Simulation summary

cubic TiMnPtAl [No. 216]
functional: DFT-PBEsol
remark: doubtful: the gap is so narrow that the bands may be inverted
m_e*: 0.76 m0